Calculated properties

With PBEsol, we obtain for NbNi5Mo6 (space group Immm, No. 71) a formation energy from the elements of 0.18 eV per atom. With PBEsol, we obtain for Hg4SSe2Te (space group P2/m, No. 10) a formation energy from the elements of -0.06 eV per atom. With MACE-MPA-0 (machine-learned potential), we obtain for V2Rh2In (space group I4/mmm, No. 139) a formation energy from the elements of -0.38 eV per atom. Calculations on Sr2InBi5 (space group I4/mmm, No. 139) (relaxed from Fmmm) with r2SCAN+SOC yield a formation energy from the elements of -0.49 eV per atom. With MACE-MPA-0 (machine-learned potential), we obtain for Mn2Au3 (space group I4/mmm, No. 139) a formation energy from the elements of -0.09 eV per atom. With SevenNet-0 (machine-learned potential), we obtain for TiWIrCu (space group Pm, No. 6) (remark: doubtful: it relaxed to a cell whose proportions differ from the given one's by over 8%) a formation energy from the elements of -0.29 eV per atom. With optB88-vdW, we obtain for Ge6SnSe8 (space group R-3, No. 148) (remark: doubtful: it includes the strain energy of another functional's geometry) a formation energy from the elements of -0.22 eV per atom. With LDA, we obtain for CoRuAl (space group I4mm, No. 107) (remark: doubtful: it includes the strain energy of another functional's geometry) a formation energy from the elements of -0.25 eV per atom. With HSE06+D3(BJ), we obtain for TiMo3S2Se6 (space group P3m1, No. 156) (remark: doubtful: it includes the strain energy of another functional's geometry) a formation energy from the elements of -0.89 eV per atom. With LDA, we obtain for BaMgAg2Au3 (space group C2, No. 5) (remark: doubtful: it includes the strain energy of another functional's geometry) a formation energy from the elements of -0.41 eV per atom. Calculations on Nb2MnRu3 (space group P4/mmm, No. 123) with mBEEF (remark: not the ground state; doubtful: it includes the strain energy of another functional's geometry) yield a formation energy from the elements of -0.31 eV per atom. With r2SCAN, we obtain for GeSnC2 (space group P3m1) a formation energy from the elements of 0.77 eV per atom. With SOGGA, we obtain for MgBi2O6 (space group P-42_1m, No. 113) a formation energy from the elements of -1.22 eV per atom. With TM, we obtain for hexagonal FeGe (space group P6/mmm, No. 191) (remark: doubtful: it includes the strain energy of another functional's geometry) a formation energy from the elements of -0.19 eV per atom. With r2SCAN, we obtain for Hf3AgCu2Zn3 (space group P-62m) a formation energy from the elements of -0.20 eV per atom. With LDA, we obtain for MgZn2Te3 (space group Imm2) a formation energy from the elements of -0.53 eV per atom. With PET-OMat-S (machine-learned potential), we obtain for NbPd6Cu (space group Cmmm, No. 65) (Cmmm ordering) a formation energy from the elements of -0.27 eV per atom. Calculations on Nb2Sn3Ge (space group Fdd2) with HSE06 yield a formation energy from the elements of -0.16 eV per atom. With r2SCAN, we obtain for TiCo3 (space group R-3m, No. 166) (remark: doubtful) a formation energy from the elements of -0.17 eV per atom. Calculations on Mo2V2S3Te5 (space group P3m1, No. 156) with rVV10 yield a formation energy from the elements of -0.45 eV per atom. With PET-OMat-S (machine-learned potential), we obtain for MgGeAs2 (space group P-4m2, No. 115) a formation energy from the elements of -0.21 eV per atom. With MACE-MPA-0 (machine-learned potential), we obtain for Ba2SrTlO (space group P4/mmm, No. 123) a formation energy from the elements of -1.26 eV per atom. With MACE-MPA-0 (machine-learned potential), we obtain for LuTaSe4 (space group P2/c, No. 13) a formation energy from the elements of -1.02 eV per atom. Calculations on Pt5NiAu4 (space group P4/mmm) with r2SCAN (remark: doubtful: it includes the strain energy of another functional's geometry) yield a formation energy from the elements of 0.03 eV per atom.